an O vacancy with added N near the interface of amorphous SiO2 on amorphous InGaZnO4 (model 2), 0.5 Å into the amorphous InGaZnO4 from interface 2 | HISS (remark: one site in one model; shallow levels aren't counted; includes a wider rearrangement of the stack) | stable charge with the Fermi level at the VBM of amorphous InGaZnO4 3 e | stable charge with the Fermi level at the CBM of amorphous InGaZnO4 -1 e